Calculated properties

Q: What does RPBE//rev-vdW-DF2 give for cleavage of Pt(CH3)2* into Pt(CH3)* and CH3* on PtSi(011) terminated by Si (axis convention b < a < c) (remark: a pose with a barely broken bond is lower; the barrier may be too low, as DFT didn't follow the whole path; an earlier saddle may be higher; the top lies below the separated reactants or products)?
A: The transition-state energy relative to the adsorbed reactant is -0.03 eV.

Task: estimate the rev-vdW-DF2 result for the reaction HN(CH3)2* → N(CH3)2* + H* on Rh(111) (remark: this method missed its lab check).
Answer: transition-state energy relative to the adsorbed reactant 1.21 eV and transition-state energy referenced to the vapor-phase reactant -0.19 eV

Task: estimate the optB88-vdW//rev-vdW-DF2 result for the reaction HCl* → Cl* + H* on Si-terminated Mo5Si3(110) (remark: the same calculation in rev-vdW-DF2 missed its lab check).
Answer: transition-state energy relative to the adsorbed reactant 0.10 eV and transition-state energy referenced to the vapor-phase reactant -0.18 eV

Q: What does RPBE//rev-vdW-DF2 give for the surface reaction cyclo[C(CH2CH3)(SiI2)CHCHCHCH](ads) → EtCp(ads) + SiI2(ads) on NiSi(111) with mixed Ni/Si termination?
A: The transition-state energy relative to the adsorbed reactant is 0.44 eV.

Task: estimate the r2SCAN+rVV10//rev-vdW-DF2 result for the dissociation of adsorbed CHCHO into adsorbed CHCO and H on Cu(111) (remark: the same calculation in rev-vdW-DF2 missed its lab check).
Answer: transition-state energy relative to the adsorbed reactant 1.04 eV

Q: What does r2SCAN+rVV10//rev-vdW-DF2 give for the fragmentation of adsorbed Al(C2H5)(CH3) into Al(C2H5) and CH3 adspecies on Al-terminated Al3Ta(110) (remark: the same calculation in rev-vdW-DF2 missed its lab check; the saddle has no imaginary mode on a rigid slab)?
A: The transition-state energy relative to the adsorbed reactant is 0.38 eV.

Task: estimate the r2SCAN+rVV10//rev-vdW-DF2 result for the reaction MoO(NH)* → MoO* + NH* on Mo/N-terminated β-Mo2N(001) (remark: the same calculation in rev-vdW-DF2 missed its lab check).
Answer: transition-state energy relative to the adsorbed reactant 1.83 eV

Q: What does r2SCAN+rVV10//rev-vdW-DF2 give for the loss of one O atom from adsorbed MoO2Cl2 to the Mo(110) surface, leaving MoOCl2* and O*, at a hydrogen precoverage of 5.3 atoms per nm² (1.12 nm² cell) (remark: the same calculation in rev-vdW-DF2 missed its lab check on clean surfaces' barriers; it may split as it lands)?
A: The transition-state energy relative to the adsorbed reactant is 0.31 eV.